Ir (iridium) [Fm-3m, #225], randomly distributed Ag_Ir substitutional defects, defect-to-lattice-site ratio 12.0:100, frozen ions, orientationally averaged / PBEsol + Kubo-Greenwood / ρ<sub>0</sub> 37.2 μΩ-cm / specific residual resistivity of the defects ρ<sub>0</sub>/c 3.1 μΩ cm per % of sites
Rh (rhodium metal) [Fm-3m, #225], randomly distributed As_Rh substitutional defects, defect-to-lattice-site ratio 12.0:100, frozen ions, orientationally averaged / PBEsol + Kubo-Greenwood / ρ<sub>0</sub> 46.8 μΩ-cm / specific residual resistivity of the defects ρ<sub>0</sub>/c 3.9 μΩ cm per % of sites
ZrSi<sub>2</sub> (zirconium disilicide) [Cmcm, #63], randomly distributed F_Si substitutional defects, 5.9 defects per 100 lattice sites, i.e. 9% of the Si sublattice, static lattice, directionally averaged / PBEsol + Kubo-Greenwood (remark: many defects may have changed form on relaxing) / ρ<sub>0</sub> 214 μΩ-cm / specific residual resistivity of the defects ρ<sub>0</sub>/c 36 μΩ cm per % of sites
Ta (tantalum) [Im-3m, #229], randomly distributed Mg_Ta substitutional defects, defect-to-lattice-site ratio 3.0:100, frozen ions, orientationally averaged / LDA + Kubo-Greenwood on PBEsol geometries / ρ<sub>0</sub> 16.1 μΩ-cm / specific residual resistivity of the defects ρ<sub>0</sub>/c 5.4 μΩ cm per % of sites
RuAl (ruthenium aluminide) [Pm-3m, #221], randomly distributed In_Ru substitutional defects, 11.8 defects per 100 lattice sites, i.e. 24% of the Ru sublattice, static lattice, directionally averaged / PBEsol + Kubo-Greenwood / ρ<sub>0</sub> 112 μΩ-cm / specific residual resistivity of the defects ρ<sub>0</sub>/c 9.5 μΩ cm per % of sites
TiSi<sub>2</sub> (titanium disilicide) [Fddd, #70], randomly distributed Cl_Si substitutional defects, 2.9 defects per 100 lattice sites, i.e. 4% of the Si sublattice, static lattice, directionally averaged / PBEsol + Kubo-Greenwood (remark: the extrapolation to zero broadening is over 20% unsure) / ρ<sub>0</sub> 41.8 μΩ-cm / specific residual resistivity of the defects ρ<sub>0</sub>/c 15 μΩ cm per % of sites
NiSi [Pnma], randomly placed Mo atoms on Ni sites, 6.2 per 100 lattice sites, or 12% of the Ni sites, atoms at rest, averaged over directions / LDA + Kubo-Greenwood on PBEsol geometries (remark: a cell changed shape, which a film might not allow) / ρ<sub>0</sub> 159 μΩ-cm / specific residual resistivity of the defects ρ<sub>0</sub>/c 25 μΩ cm per % of sites